Task: estimate the ωB97X-D3(BJ) result for gaseous Al(GeH3)Cl2⁺ (doublet, cation of: dichloro(germyl)aluminium).
Answer: Al-Ge distance 2.755 Å, Al-Cl distance (center to ligand) 2.028 Å, Cl-Al-Cl angle 145 degrees, smallest Cl-Al-Ge angle 106 degrees and largest Cl-Al-Ge angle 108 degrees